DFT results

When a Mo interstitial defect in alpha-alumina (charge +2, spin 1, about S6 symmetry) is calculated with DD-PBE0 on HSE06 geometries, the net spin magnetization summed over all Al sites is 0.03 electrons, the net spin magnetization summed over all Mo sites is 1.55 electrons and the net spin magnetization summed over all O sites is 0.41 electrons.

We ran DD-PBE0 on HSE06 geometries on Sc on Al's site next to Si on Al's site in wurtzite AlN (P63mc) (charge 0, spin 1/2, about C1 symmetry) and found that its net spin magnetization summed over all Al sites is 0.35 electrons, its net spin magnetization summed over all N sites is 0.27 electrons, its net spin magnetization summed over all Sc sites is 0.36 electrons and its net spin magnetization summed over all Si sites is 0.01 electrons.